Relaxed structures from a DFT study of F on C's site at the C core of the basal 90° Shockley partial in SiC (P63mc)

They can include metastable forms and reference structures, such as a clean host or a free molecule. Learned potentials proposed many of the starting structures, and made any amorphous part.

The host after the guest has left (448 C and 448 Si atoms), relaxed in r2SCAN:
896
Lattice="19.5304 -20.1947 -1.4829 17.7455 20.1947 1.5496 0 0 12.3107" pbc="T T T"
C 6.914 -3.062 -0.06
C 19.099 -17.975 0.004
Si 20.899 -17.353 0.017
C 20.987 -15.459 0.028
C 15.69 -15.424 0.003
Si 17.465 -14.804 0.017
Si 22.781 -14.837 0.037
C 17.501 -12.91 0.029
C 22.819 -12.93 0.047
Si 15.738 -12.275 0.022
Si 21.045 -12.294 0.042
C 10.428 -10.402 0.013
C 15.737 -10.396 0.031
Si 13.964 -9.774 0.024
Si 19.275 -9.764 0.044
C 8.645 -7.929 -0.012
C 13.942 -7.895 0.029
Si 10.415 -7.326 0.005
Si 15.699 -7.258 0.042
C 10.406 -5.467 0.004
C 31.804 -5.319 0.037
Si 6.901 -4.881 -0.039
Si 12.155 -4.824 0.037
Si 28.175 -4.578 0.042
C 33.722 -2.814 0.012
C 28.166 -2.602 0.008
Si 5.276 -2.289 -0.027
Si 31.956 -2.15 -0.008
C 5.521 -0.392 0.029
Si 26.389 -12.321 0.059
C 21.054 -10.398 0.05
C 26.398 -10.402 0.062
Si 24.619 -9.754 0.061
C 19.253 -7.868 0.054
C 24.615 -7.837 0.069
C 29.969 -7.828 0.058
Si 21.025 -7.235 0.064
Si 26.397 -7.182 0.072
C 15.649 -5.375 0.056
C 20.972 -5.343 0.079
C 26.382 -5.26 0.083
Si 17.398 -4.729 0.068
Si 22.741 -4.696 0.091
C 12.133 -2.957 0.055
C 17.286 -2.836 0.085
C 22.626 -2.801 0.118
Si 10.397 -2.413 0.052
Si 15.49 -2.22 0.079
Si 20.801 -2.188 0.104
Si 26.226 -2.075 0.133
C 15.262 -0.335 0.101
C 20.586 -0.304 0.122
Si 13.43 0.274 0.118
Si 18.782 0.322 0.103
C 8.493 -0.906 0.164
C 10.002 -0.594 0.16
Si 24.051 0.371 0.188
C 25.844 -0.219 0.299
Si 7.244 0.342 0.488
Si 7.916 -2.42 1.346
C 29.616 -0.193 1.312
Si 31.405 0.387 1.44
Si 18.244 -17.337 1.544
Si 14.834 -14.774 1.543
C 11.297 -7.926 1.549
Si 7.767 -7.345 1.531
C 7.78 -5.493 1.505
C 4.379 -2.893 1.497
C 30.99 -2.76 1.543
Si 2.663 -2.225 1.5
Si 34.651 -2.188 1.549
Si 29.203 -2.05 1.509
C 2.837 -0.328 1.501
C 34.862 -0.294 1.518
Si 4.625 0.284 1.521
Si 36.661 0.329 1.545
C 4.917 2.183 1.518
C 31.585 2.277 1.512
Si 6.758 2.839 1.532
Si 33.359 2.882 1.534
Si 28.167 3.026 1.53
C 6.809 4.718 1.536
C 28.18 4.875 1.544
Si 29.949 5.457 1.546
Si 10.428 10.435 1.548
C 15.792 12.305 1.538
C 21.089 12.274 1.542
Si 17.575 12.925 1.537
Si 22.859 12.873 1.543
Si 12.236 12.972 1.535
C 22.881 14.734 1.531
C 17.627 14.817 1.523
Si 19.414 15.439 1.522
Si 14.088 15.482 1.517
C 19.52 17.335 1.509
Si 17.782 17.989 1.502
C 23.656 -15.471 1.583
C 18.331 -15.445 1.556
Si 20.115 -14.82 1.569
C 14.857 -12.891 1.558
C 20.155 -12.92 1.579
C 25.487 -12.934 1.601
Si 13.092 -12.265 1.552
Si 18.386 -12.287 1.572
Si 23.711 -12.298 1.593
C 13.087 -10.398 1.56
C 18.39 -10.398 1.58
C 23.724 -10.393 1.598
Si 11.312 -9.792 1.552
Si 16.615 -9.766 1.573
Si 21.942 -9.759 1.593
Si 27.29 -9.753 1.605
C 16.59 -7.876 1.581
C 21.929 -7.855 1.602
C 27.293 -7.824 1.608
Si 13.055 -7.294 1.57
Si 18.355 -7.246 1.593
Si 23.707 -7.214 1.61
Si 29.075 -7.174 1.596
C 13.023 -5.425 1.583
C 18.3 -5.358 1.606
C 23.667 -5.314 1.625
C 29.087 -5.239 1.583
Si 9.548 -4.906 1.559
Si 14.757 -4.752 1.596
Si 20.059 -4.716 1.619
Si 30.917 -4.661 1.573
Si 25.445 -4.648 1.632
C 9.593 -3.076 1.578
C 14.662 -2.859 1.617
C 19.942 -2.823 1.638
Si 12.877 -2.265 1.614
Si 18.135 -2.203 1.627
C 17.93 -0.317 1.638
Si 16.116 0.307 1.634
C 10.495 2.086 1.618
C 15.949 2.201 1.616
C 21.257 2.231 1.632
C 26.432 2.394 1.637
Si 12.302 2.764 1.612
Si 17.711 2.837 1.617
Si 22.993 2.88 1.637
C 12.24 4.669 1.588
C 17.623 4.726 1.598
C 22.927 4.765 1.605
Si 8.63 5.293 1.564
Si 14.025 5.328 1.588
Si 19.386 5.366 1.598
Si 24.668 5.438 1.593
C 8.639 7.221 1.559
C 13.994 7.236 1.572
C 19.344 7.259 1.578
C 24.647 7.309 1.573
C 29.954 7.327 1.561
Si 12.206 7.862 1.566
Si 17.561 7.877 1.574
Si 22.873 7.901 1.575
Si 28.181 7.933 1.56
C 12.206 9.775 1.553
C 17.549 9.768 1.558
C 22.858 9.773 1.559
Si 15.774 10.404 1.553
Si 21.085 10.393 1.557
Si 26.398 10.398 1.555
C 25.353 -2.747 1.668
Si 23.492 -2.158 1.662
C 12.556 -0.382 1.669
C 23.225 -0.278 1.712
Si 10.659 0.18 1.726
Si 21.428 0.339 1.666
Si 26.625 0.548 1.882
Si 7.187 0.371 2.831
Si 28.829 0.553 2.815
C 7.001 -2.941 2.925
Si 6.928 -4.833 3.016
Si 5.292 -2.252 3.01
C 32.228 -0.263 2.996
Si 2.022 0.316 3.048
C 2.228 2.207 3.047
C 29.008 2.4 3.049
C 16.872 17.358 3.044
C 19.1 -17.974 3.089
Si 20.9 -17.353 3.108
C 20.986 -15.459 3.113
C 15.689 -15.424 3.081
Si 17.464 -14.804 3.095
Si 22.781 -14.839 3.128
C 17.501 -12.91 3.107
C 22.819 -12.931 3.133
Si 15.738 -12.275 3.1
Si 21.045 -12.294 3.123
Si 26.389 -12.318 3.147
C 10.431 -10.405 3.091
C 15.737 -10.396 3.109
C 21.054 -10.398 3.129
C 26.399 -10.401 3.145
Si 13.964 -9.776 3.102
Si 19.274 -9.764 3.122
Si 24.619 -9.754 3.14
C 8.649 -7.945 3.074
C 13.942 -7.899 3.109
C 19.253 -7.867 3.131
C 24.615 -7.836 3.148
C 29.969 -7.828 3.136
Si 10.42 -7.346 3.094
Si 15.699 -7.259 3.12
Si 21.024 -7.235 3.142
C 10.411 -5.498 3.102
C 15.65 -5.376 3.133
C 31.803 -5.319 3.115
Si 12.141 -4.815 3.121
Si 17.398 -4.729 3.146
Si 28.176 -4.578 3.12
C 12.089 -2.928 3.147
C 33.719 -2.813 3.091
C 28.166 -2.602 3.086
Si 10.323 -2.391 3.147
Si 31.955 -2.15 3.07
C 5.438 -0.357 3.054
Si 34.025 0.348 3.051
C 7.635 2.213 3.077
C 34.203 2.238 3.074
Si 9.529 2.7 3.133
Si 4.041 2.828 3.06
Si 15.028 2.816 3.148
Si 30.767 2.947 3.057
C 9.528 4.633 3.115
C 14.943 4.708 3.131
C 20.283 4.739 3.141
C 25.549 4.839 3.134
C 30.813 4.821 3.081
Si 11.323 5.297 3.12
Si 5.923 5.354 3.079
Si 16.716 5.352 3.132
Si 22.037 5.385 3.139
Si 27.303 5.474 3.092
C 11.314 7.22 3.107
C 16.675 7.25 3.115
C 22 7.272 3.118
C 27.298 7.335 3.098
Si 9.533 7.866 3.098
Si 14.887 7.87 3.109
Si 20.223 7.883 3.116
Si 25.524 7.922 3.108
C 9.537 9.787 3.089
C 14.881 9.77 3.094
C 20.206 9.765 3.1
C 25.514 9.783 3.098
Si 13.103 10.414 3.089
Si 18.436 10.4 3.094
Si 23.739 10.389 3.098
C 13.12 12.326 3.076
C 18.448 12.294 3.079
C 23.739 12.259 3.082
Si 14.912 12.941 3.074
Si 20.224 12.911 3.078
C 14.963 14.837 3.059
C 20.267 14.797 3.064
Si 22.044 15.409 3.061
Si 16.762 15.46 3.059
Si 26.397 -7.182 3.15
C 20.972 -5.343 3.156
C 26.382 -5.26 3.161
Si 22.741 -4.696 3.168
C 17.288 -2.837 3.162
C 22.626 -2.801 3.195
Si 15.494 -2.219 3.156
Si 20.801 -2.188 3.181
Si 26.226 -2.075 3.21
C 15.261 -0.334 3.172
C 20.587 -0.304 3.197
Si 13.427 0.273 3.188
Si 18.784 0.322 3.175
C 13.252 2.167 3.15
C 18.617 2.215 3.158
C 23.871 2.263 3.184
Si 20.366 2.853 3.164
Si 25.572 2.976 3.173
Si 24.052 0.371 3.266
C 9.852 -0.551 3.366
C 25.844 -0.219 3.377
C 8.271 -0.526 4.025
Si 7.883 -2.358 4.428
C 29.615 -0.193 4.39
C 4.407 -2.886 4.547
Si 31.404 0.388 4.519
Si 18.242 -17.335 4.624
C 18.328 -15.444 4.635
Si 14.833 -14.774 4.621
Si 20.112 -14.819 4.65
C 14.857 -12.891 4.636
Si 13.092 -12.266 4.631
Si 18.385 -12.286 4.65
C 13.088 -10.4 4.639
Si 11.313 -9.796 4.634
C 11.301 -7.934 4.635
Si 7.765 -7.335 4.601
Si 13.056 -7.295 4.647
C 7.777 -5.478 4.572
Si 9.54 -4.896 4.635
C 30.989 -2.76 4.621
Si 2.681 -2.221 4.57
Si 34.648 -2.187 4.628
Si 29.202 -2.05 4.587
C 2.873 -0.324 4.59
C 34.864 -0.293 4.601
Si 4.679 0.295 4.593
Si 36.667 0.33 4.634
C 4.923 2.187 4.599
C 31.584 2.277 4.59
Si 6.76 2.824 4.601
Si 33.358 2.882 4.612
Si 28.167 3.027 4.608
C 6.811 4.712 4.623
C 28.18 4.875 4.622
Si 8.629 5.295 4.645
Si 29.949 5.457 4.624
C 8.639 7.222 4.638
C 29.955 7.326 4.639
Si 12.208 7.864 4.643
Si 28.182 7.931 4.637
C 12.206 9.777 4.63
C 17.549 9.769 4.636
C 22.857 9.769 4.639
Si 10.428 10.436 4.627
Si 15.774 10.405 4.63
Si 21.089 10.397 4.635
Si 26.399 10.389 4.637
C 15.792 12.306 4.616
C 21.097 12.283 4.618
Si 17.575 12.927 4.615
Si 22.87 12.889 4.615
Si 12.236 12.972 4.613
C 17.627 14.819 4.601
C 22.902 14.767 4.596
Si 19.414 15.445 4.6
Si 14.087 15.483 4.595
C 19.517 17.341 4.589
Si 17.779 17.991 4.585
C 17.968 19.886 4.577
C 25.492 -12.955 4.689
C 20.153 -12.919 4.658
Si 23.716 -12.305 4.676
C 18.39 -10.397 4.658
C 23.727 -10.398 4.677
Si 16.615 -9.766 4.651
Si 21.944 -9.762 4.671
Si 27.291 -9.752 4.684
C 16.59 -7.876 4.659
C 21.93 -7.857 4.679
C 27.294 -7.823 4.687
Si 18.355 -7.246 4.67
Si 23.708 -7.215 4.688
Si 29.076 -7.174 4.674
C 13.025 -5.423 4.657
C 18.3 -5.358 4.684
C 23.667 -5.314 4.703
C 29.087 -5.238 4.661
Si 14.759 -4.753 4.673
Si 20.059 -4.717 4.697
Si 30.916 -4.661 4.651
Si 25.445 -4.648 4.71
C 9.556 -3.059 4.663
C 14.668 -2.861 4.691
C 19.944 -2.823 4.716
C 25.353 -2.747 4.745
Si 12.887 -2.262 4.69
Si 18.138 -2.203 4.703
Si 23.491 -2.157 4.739
C 12.594 -0.379 4.746
C 17.938 -0.317 4.71
Si 16.13 0.308 4.701
Si 21.427 0.339 4.743
C 10.52 2.088 4.678
C 15.953 2.202 4.687
C 21.256 2.231 4.709
C 26.431 2.394 4.715
Si 12.316 2.77 4.68
Si 17.713 2.838 4.691
Si 22.993 2.88 4.715
C 12.246 4.673 4.662
C 17.624 4.726 4.674
C 22.927 4.765 4.683
Si 14.029 5.331 4.664
Si 19.387 5.366 4.676
Si 24.668 5.439 4.672
C 13.996 7.239 4.65
C 19.344 7.258 4.657
C 24.648 7.31 4.652
Si 17.562 7.878 4.651
Si 22.872 7.898 4.654
C 23.225 -0.279 4.79
Si 10.721 0.182 4.818
Si 26.624 0.548 4.96
Si 7.513 0.236 5.774
Si 28.828 0.553 5.893
C 6.999 -2.969 5.96
Si 6.929 -4.832 6.092
Si 5.318 -2.267 6.06
Si 31.955 -2.15 6.149
C 5.643 -0.375 6.052
C 32.226 -0.262 6.074
Si 2.065 0.311 6.137
Si 34.024 0.349 6.13
C 7.702 2.113 6.076
C 2.244 2.201 6.134
C 29.007 2.4 6.127
Si 30.766 2.948 6.135
C 14.962 14.837 6.137
C 20.276 14.802 6.138
Si 22.055 15.418 6.128
Si 16.761 15.46 6.137
C 16.867 17.358 6.122
C 19.1 -17.974 6.164
Si 20.902 -17.355 6.182
C 20.985 -15.46 6.189
C 15.687 -15.423 6.159
Si 17.462 -14.802 6.173
Si 22.781 -14.845 6.204
C 17.499 -12.909 6.185
C 22.817 -12.937 6.209
Si 15.737 -12.274 6.178
Si 21.045 -12.295 6.2
Si 26.394 -12.326 6.224
C 10.426 -10.399 6.172
C 15.736 -10.395 6.187
C 21.055 -10.399 6.206
C 26.401 -10.405 6.222
Si 13.963 -9.774 6.181
Si 19.275 -9.765 6.2
Si 24.621 -9.756 6.218
C 8.64 -7.92 6.157
C 13.942 -7.895 6.188
C 19.253 -7.868 6.209
C 24.616 -7.838 6.225
C 29.969 -7.828 6.214
Si 10.418 -7.337 6.171
Si 15.699 -7.259 6.199
Si 21.025 -7.236 6.219
Si 26.398 -7.182 6.228
C 10.412 -5.488 6.177
C 15.651 -5.376 6.212
C 20.973 -5.343 6.234
C 26.382 -5.26 6.239
C 31.803 -5.319 6.193
Si 12.15 -4.819 6.198
Si 17.4 -4.73 6.224
Si 22.741 -4.696 6.246
Si 28.175 -4.577 6.198
C 12.116 -2.944 6.22
C 17.292 -2.838 6.24
C 33.72 -2.814 6.17
C 28.165 -2.602 6.163
Si 10.366 -2.408 6.217
Si 15.5 -2.221 6.232
C 15.297 -0.335 6.24
Si 13.488 0.281 6.247
C 13.273 2.174 6.219
C 18.615 2.215 6.236
C 34.201 2.239 6.153
Si 9.574 2.697 6.188
Si 4.067 2.8 6.152
Si 15.04 2.822 6.222
Si 20.365 2.853 6.242
C 9.541 4.628 6.187
C 4.135 4.703 6.156
C 14.949 4.713 6.207
C 20.283 4.74 6.22
C 25.549 4.839 6.212
C 30.812 4.821 6.16
Si 5.938 5.319 6.172
Si 11.333 5.299 6.196
Si 16.721 5.355 6.208
Si 22.037 5.386 6.218
Si 27.303 5.475 6.17
C 11.316 7.221 6.184
C 16.677 7.252 6.192
C 22 7.272 6.197
C 27.298 7.337 6.176
Si 9.534 7.862 6.177
Si 14.89 7.873 6.186
Si 20.223 7.885 6.193
Si 25.523 7.923 6.188
C 9.537 9.785 6.168
C 14.882 9.771 6.171
C 20.208 9.768 6.176
C 25.514 9.785 6.18
Si 13.104 10.415 6.167
Si 18.437 10.401 6.172
Si 23.739 10.392 6.173
C 13.121 12.326 6.154
C 18.452 12.296 6.156
C 23.74 12.264 6.155
Si 14.912 12.941 6.152
Si 20.228 12.915 6.154
C 22.627 -2.801 6.273
Si 20.802 -2.189 6.258
Si 26.225 -2.075 6.288
C 20.587 -0.304 6.275
Si 18.784 0.322 6.253
Si 24.051 0.371 6.344
C 23.871 2.263 6.262
Si 25.572 2.976 6.251
C 10.008 -0.574 6.437
C 25.843 -0.219 6.455
C 8.497 -0.562 7.056
Si 7.909 -2.357 7.426
C 29.614 -0.193 7.468
C 4.361 -2.92 7.569
Si 2.668 -2.23 7.629
Si 31.402 0.388 7.596
Si 18.241 -17.335 7.698
C 18.327 -15.444 7.711
Si 14.832 -14.773 7.699
Si 20.11 -14.819 7.724
C 14.856 -12.89 7.714
C 20.151 -12.92 7.735
Si 13.091 -12.264 7.708
Si 18.384 -12.286 7.727
Si 23.719 -12.312 7.747
C 13.086 -10.397 7.716
C 18.39 -10.397 7.735
Si 11.311 -9.789 7.713
Si 16.616 -9.766 7.729
Si 21.946 -9.764 7.748
C 11.298 -7.923 7.716
C 16.592 -7.877 7.737
Si 7.758 -7.301 7.693
Si 13.055 -7.29 7.728
Si 18.356 -7.246 7.748
C 7.766 -5.423 7.676
C 13.022 -5.417 7.742
C 29.087 -5.239 7.739
Si 9.545 -4.884 7.713
Si 30.916 -4.661 7.729
C 9.561 -3.061 7.724
C 30.989 -2.76 7.699
Si 34.653 -2.188 7.705
Si 29.202 -2.05 7.665
C 2.973 -0.342 7.663
C 34.867 -0.294 7.676
Si 4.868 0.223 7.677
Si 36.67 0.329 7.706
C 4.984 2.124 7.688
C 10.569 2.1 7.74
C 31.582 2.277 7.668
Si 6.836 2.677 7.674
Si 33.356 2.883 7.69
Si 28.166 3.027 7.686
C 6.848 4.619 7.7
C 12.26 4.683 7.739
C 28.179 4.876 7.7
Si 8.642 5.272 7.721
Si 14.038 5.338 7.742
Si 24.668 5.439 7.75
Si 29.948 5.458 7.702
C 8.641 7.208 7.715
C 14 7.243 7.727
C 19.345 7.26 7.735
C 24.647 7.31 7.731
C 29.953 7.328 7.717
Si 12.21 7.864 7.721
Si 17.563 7.879 7.729
Si 22.873 7.902 7.733
Si 28.18 7.935 7.716
C 12.207 9.777 7.708
C 17.55 9.769 7.713
C 22.859 9.776 7.718
Si 10.429 10.435 7.705
Si 15.775 10.405 7.708
Si 21.089 10.399 7.712
Si 26.395 10.403 7.718
C 15.793 12.306 7.693
C 21.098 12.284 7.694
Si 17.577 12.926 7.692
Si 22.871 12.89 7.688
Si 12.236 12.972 7.691
C 17.629 14.818 7.677
C 22.906 14.762 7.665
Si 19.416 15.443 7.673
Si 14.087 15.482 7.673
C 19.513 17.34 7.65
Si 17.781 17.991 7.657
C 17.993 19.886 7.662
C 25.496 -12.974 7.754
C 23.729 -10.403 7.753
Si 27.292 -9.753 7.76
C 21.931 -7.858 7.757
C 27.294 -7.824 7.764
Si 23.708 -7.215 7.765
Si 29.076 -7.174 7.752
C 18.302 -5.359 7.761
C 23.667 -5.315 7.781
Si 14.761 -4.754 7.753
Si 20.06 -4.717 7.774
Si 25.445 -4.648 7.787
C 14.673 -2.863 7.772
C 19.945 -2.823 7.793
C 25.353 -2.747 7.823
Si 12.896 -2.264 7.769
Si 18.141 -2.203 7.782
Si 23.491 -2.158 7.818
C 12.7 -0.375 7.799
C 17.94 -0.317 7.791
Si 10.91 0.205 7.837
Si 16.134 0.309 7.785
Si 21.425 0.339 7.821
C 15.953 2.203 7.769
C 21.255 2.231 7.787
C 26.431 2.394 7.793
Si 12.345 2.787 7.752
Si 17.713 2.838 7.771
Si 22.992 2.88 7.793
C 17.625 4.727 7.753
C 22.926 4.765 7.761
Si 19.387 5.367 7.754
C 23.224 -0.278 7.868
Si 26.623 0.548 8.038
C 6.944 -2.75 8.946
Si 8.306 0.054 8.863
Si 28.828 0.553 8.971
Si 5.161 -2.371 9.128
C 32.226 -0.263 9.149
C 19.101 -17.975 9.235
Si 20.902 -17.356 9.247
C 15.688 -15.423 9.236
Si 17.462 -14.803 9.25
C 10.427 -10.4 9.248
C 8.645 -7.923 9.226
Si 6.958 -4.715 9.217
C 33.721 -2.814 9.246
C 28.165 -2.602 9.241
Si 31.956 -2.15 9.226
Si 2.082 0.304 9.189
Si 34.023 0.349 9.204
C 7.825 1.958 9.191
C 2.251 2.195 9.197
C 34.2 2.239 9.228
C 29.007 2.4 9.204
Si 4.079 2.785 9.211
Si 30.765 2.948 9.213
C 4.139 4.69 9.219
C 30.811 4.822 9.237
Si 5.949 5.289 9.229
Si 27.302 5.476 9.248
C 9.538 9.781 9.245
C 14.882 9.771 9.25
Si 13.104 10.414 9.245
Si 18.436 10.401 9.25
C 13.121 12.326 9.232
C 18.451 12.294 9.234
C 23.74 12.281 9.236
Si 14.913 12.941 9.229
Si 20.227 12.911 9.231
C 14.964 14.837 9.214
C 20.273 14.793 9.214
Si 22.049 15.401 9.19
Si 16.764 15.459 9.214
C 16.875 17.357 9.2
C 20.986 -15.461 9.26
Si 22.782 -14.845 9.268
C 17.499 -12.91 9.263
C 22.817 -12.937 9.28
Si 15.737 -12.275 9.255
Si 21.045 -12.296 9.275
Si 26.394 -12.327 9.291
C 15.737 -10.396 9.264
C 21.055 -10.399 9.283
C 26.401 -10.406 9.295
Si 13.964 -9.775 9.257
Si 19.275 -9.765 9.277
Si 24.621 -9.757 9.294
C 13.945 -7.898 9.263
C 19.254 -7.868 9.287
C 24.616 -7.838 9.302
C 29.969 -7.829 9.291
Si 10.415 -7.323 9.253
Si 15.701 -7.26 9.276
Si 21.025 -7.236 9.297
Si 26.398 -7.182 9.305
C 10.399 -5.466 9.265
C 15.654 -5.377 9.289
C 20.973 -5.343 9.312
C 26.382 -5.26 9.316
C 31.804 -5.32 9.27
Si 12.133 -4.797 9.276
Si 17.402 -4.73 9.301
Si 22.741 -4.696 9.324
Si 28.175 -4.578 9.275
C 12.065 -2.91 9.296
C 17.296 -2.838 9.318
Si 10.289 -2.338 9.276
Si 15.506 -2.22 9.311
Si 20.801 -2.189 9.337
C 5.584 -0.578 9.305
C 10.054 -0.457 9.35
C 15.298 -0.333 9.331
Si 13.488 0.281 9.346
Si 18.782 0.322 9.335
C 13.267 2.174 9.309
C 18.614 2.215 9.316
C 23.871 2.263 9.339
Si 9.623 2.698 9.276
Si 15.038 2.821 9.306
Si 20.365 2.853 9.321
Si 25.572 2.976 9.329
C 9.556 4.622 9.265
C 14.949 4.713 9.287
C 20.283 4.74 9.298
C 25.549 4.839 9.29
Si 11.341 5.3 9.274
Si 16.72 5.354 9.288
Si 22.036 5.386 9.296
C 11.319 7.22 9.261
C 16.677 7.252 9.27
C 22 7.273 9.274
C 27.296 7.338 9.254
Si 9.535 7.856 9.253
Si 14.89 7.873 9.265
Si 20.224 7.887 9.272
Si 25.522 7.926 9.265
C 20.209 9.772 9.255
C 25.512 9.789 9.256
Si 23.74 10.403 9.253
C 22.626 -2.801 9.351
Si 26.225 -2.075 9.366
C 20.585 -0.304 9.355
Si 24.05 0.371 9.422
C 25.843 -0.219 9.532
C 7.067 -1.173 9.625
C 29.615 -0.193 10.546
C 7.77 -5.451 10.738
C 4.393 -2.928 10.737
Si 2.678 -2.234 10.733
Si 29.202 -2.05 10.742
C 2.904 -0.34 10.741
C 34.867 -0.294 10.746
Si 31.403 0.388 10.673
C 4.96 2.125 10.742
C 31.583 2.277 10.745
Si 6.827 2.654 10.737
C 19.533 17.334 10.736
Si 17.792 17.987 10.735
C 18.004 19.883 10.722
Si 18.243 -17.337 10.773
C 18.329 -15.445 10.787
Si 14.833 -14.774 10.777
Si 20.113 -14.82 10.799
C 25.492 -12.958 10.821
C 14.857 -12.891 10.791
C 20.153 -12.92 10.811
Si 13.091 -12.264 10.786
Si 18.385 -12.287 10.804
Si 23.716 -12.307 10.82
C 13.087 -10.397 10.793
C 18.39 -10.398 10.813
C 23.727 -10.399 10.829
Si 11.312 -9.791 10.787
Si 16.616 -9.766 10.806
Si 21.944 -9.762 10.825
Si 27.291 -9.753 10.836
C 11.3 -7.927 10.786
C 16.591 -7.876 10.815
C 21.93 -7.857 10.835
C 27.294 -7.824 10.841
Si 7.764 -7.316 10.754
Si 13.057 -7.291 10.798
Si 18.356 -7.246 10.826
Si 23.708 -7.215 10.843
Si 29.076 -7.174 10.829
C 13.025 -5.421 10.806
C 18.301 -5.358 10.84
C 29.087 -5.239 10.816
Si 9.512 -4.83 10.787
Si 14.761 -4.752 10.825
Si 30.916 -4.661 10.806
C 9.489 -2.966 10.806
C 14.67 -2.86 10.839
C 30.989 -2.76 10.776
Si 12.889 -2.26 10.834
Si 34.653 -2.188 10.779
Si 4.743 0.232 10.773
Si 36.67 0.328 10.77
Si 12.327 2.775 10.847
Si 33.357 2.883 10.767
Si 28.166 3.027 10.763
C 6.843 4.609 10.753
C 12.252 4.676 10.821
C 17.623 4.726 10.832
C 22.927 4.765 10.839
C 28.179 4.876 10.777
Si 8.637 5.265 10.794
Si 14.033 5.333 10.822
Si 19.386 5.366 10.832
Si 24.668 5.439 10.827
Si 29.948 5.458 10.78
C 8.64 7.204 10.791
C 13.998 7.24 10.805
C 19.344 7.259 10.812
C 24.646 7.311 10.807
C 29.953 7.328 10.794
Si 12.209 7.863 10.8
Si 17.562 7.878 10.807
Si 22.873 7.903 10.809
Si 28.18 7.935 10.793
C 12.207 9.776 10.786
C 17.549 9.768 10.791
C 22.859 9.777 10.793
Si 10.429 10.434 10.782
Si 15.774 10.405 10.786
Si 21.094 10.406 10.79
Si 26.397 10.403 10.79
C 15.793 12.306 10.771
C 21.107 12.298 10.774
Si 17.576 12.925 10.769
Si 22.883 12.92 10.771
Si 12.236 12.972 10.769
C 17.63 14.817 10.754
C 22.924 14.82 10.753
Si 19.42 15.438 10.752
Si 14.088 15.482 10.75
C 23.667 -5.315 10.858
Si 20.059 -4.717 10.852
Si 25.445 -4.648 10.865
C 19.944 -2.823 10.872
C 25.353 -2.747 10.901
Si 18.138 -2.203 10.862
Si 23.491 -2.158 10.895
C 12.622 -0.376 10.883
C 17.935 -0.317 10.875
C 23.224 -0.278 10.946
Si 10.774 0.191 10.916
Si 16.125 0.308 10.873
Si 21.426 0.339 10.9
C 10.54 2.096 10.851
C 15.949 2.202 10.852
C 21.256 2.231 10.865
C 26.431 2.394 10.87
Si 17.711 2.838 10.851
Si 22.992 2.88 10.871
Si 7.895 -2.031 11.09
Si 26.624 0.548 11.115
Si 28.829 0.553 12.048
C 32.228 -0.263 12.226
Si 2.028 0.311 12.261
Si 34.026 0.348 12.28
C 7.679 2.129 12.33
C 2.237 2.201 12.269
C 34.202 2.238 12.305
C 29.008 2.4 12.282
Si 4.061 2.807 12.274
Si 30.766 2.947 12.29
C 9.534 4.62 12.348
C 4.133 4.706 12.287
C 30.812 4.821 12.315
Si 5.938 5.315 12.286
Si 27.303 5.475 12.326
C 11.314 7.217 12.339
C 16.675 7.25 12.348
C 27.296 7.337 12.331
Si 9.533 7.859 12.329
Si 14.888 7.871 12.343
Si 20.223 7.885 12.347
Si 25.522 7.925 12.341
C 9.537 9.783 12.321
C 14.881 9.77 12.328
C 20.208 9.769 12.329
C 25.512 9.788 12.331
Si 13.103 10.414 12.323
Si 18.436 10.399 12.327
Si 23.74 10.4 12.327
C 13.121 12.326 12.31
C 18.449 12.292 12.31
C 23.74 12.276 12.312
Si 14.912 12.941 12.307
Si 20.224 12.909 12.311
C 14.964 14.837 12.292
C 20.267 14.79 12.296
Si 22.044 15.394 12.305
Si 16.764 15.459 12.291
C 16.876 17.356 12.274
C 13.254 2.169 12.394
C 18.615 2.215 12.394
C 23.871 2.263 12.417
Si 9.553 2.684 12.368
Si 15.029 2.816 12.387
Si 20.365 2.853 12.398
Si 25.572 2.976 12.406
C 14.943 4.708 12.366
C 20.283 4.739 12.375
C 25.549 4.839 12.367
Si 11.326 5.294 12.353
Si 16.717 5.352 12.366
Si 22.036 5.386 12.373
C 22 7.273 12.35
C 17.972 19.884 13.799
